First-principles data

With DFT-PBE, we obtain for BrMnS2Sb in #12 a density ρ of 4.53 g/cm³, an energy relative to competing phases of 23 meV/atom and a cohesive energy (E_coh) of 3.32 eV atom⁻¹. With DFT-PBE, we obtain for LaNi2 in #191 a density ρ of 7.31 g/cm³, an energy relative to competing phases of 19 meV/atom, a cohesive energy (E_coh) of 4.90 eV atom⁻¹ and an electronic DOS g(E_F) of 1.35 per eV per atom. With DFT (r2SCAN), we obtain for Co4SnZr3 in #229 a density ρ of 8.11 g/cm³, an energy relative to competing phases of 95 meV/atom, a cohesive energy (E_coh) of 5.17 eV atom⁻¹ and an electronic DOS g(E_F) of 0.46 per eV per atom. Calculations on RhSnTh in #189 with DFT (r2SCAN) yield a density ρ of 11.13 g/cm³, an energy relative to competing phases of -113 meV/atom, a cohesive energy (E_coh) of 5.86 eV atom⁻¹ and an electronic DOS g(E_F) of 0.22 per eV per atom. With DFT (r2SCAN), we obtain for BiCs2F6Tl in #225 a density ρ of 5.61 g/cm³, an energy relative to competing phases of 26 meV/atom and a cohesive energy (E_coh) of 3.69 eV atom⁻¹. With DFT (r2SCAN), we obtain for As2Cu3GeMn3 in #189 a density ρ of 7.19 g/cm³, a cohesive energy (E_coh) of 3.64 eV atom⁻¹ and an electronic DOS g(E_F) of 0.233 per eV per atom. Calculations on Be3CuTi2 in #166 with DFT-PBE yield a density ρ of 4.41 g/cm³, an energy relative to competing phases of 17 meV/atom, a cohesive energy (E_coh) of 4.40 eV atom⁻¹ and an electronic DOS g(E_F) of 0.48 per eV per atom. Calculations on Li2MgGe in Fm-3m with DFT-PBE yield a density ρ of 2.87 g/cm³, an energy relative to competing phases of 60 meV/atom, a cohesive energy (E_coh) of 2.40 eV atom⁻¹ and an electronic DOS g(E_F) of 0.20 per eV per atom. Calculations on CrMnO6W in #5 with r2SCAN+U yield a density ρ of 6.84 g/cm³. Calculations on B3KP4 in #113 with r2SCAN+rVV10 yield a density ρ of 2.61 g/cm³, an energy relative to competing phases of 141 meV/atom and a cohesive energy (E_coh) of 4.62 eV atom⁻¹. With DFT-PBE, we obtain for LuNi in P63/mmc a density ρ of 9.81 g/cm³, an energy relative to competing phases of 96 meV/atom, a cohesive energy (E_coh) of 4.86 eV atom⁻¹ and an electronic DOS g(E_F) of 0.43 per eV per atom. Calculations on As2OYb4 in #139 with DFT (r2SCAN) yield a density ρ of 9.28 g/cm³, an energy relative to competing phases of 21 meV/atom, a cohesive energy (E_coh) of 4.28 eV atom⁻¹ and an electronic DOS g(E_F) of 0.14 per eV per atom. Calculations on BFe3Mn3P2 in #189 with DFT-PBE yield a density ρ of 6.98 g/cm³, an energy relative to competing phases of 24 meV/atom, a cohesive energy (E_coh) of 4.87 eV atom⁻¹ and an electronic DOS g(E_F) of 0.63 per eV per atom. With HSEsol, we obtain for Cl3KSc in #194 a density ρ of 2.44 g/cm³ and an energy relative to competing phases of 44 meV/atom. Calculations on O8Rb2Se2Sr in #166 with DFT (r2SCAN) yield a density ρ of 4.29 g/cm³, an energy relative to competing phases of -6 meV/atom and a cohesive energy (E_coh) of 4.09 eV atom⁻¹. With DFT (r2SCAN), we obtain for NaNi2O4 in P21/m a density ρ of 4.43 g/cm³, an energy relative to competing phases of -14 meV/atom and a cohesive energy (E_coh) of 4.38 eV atom⁻¹.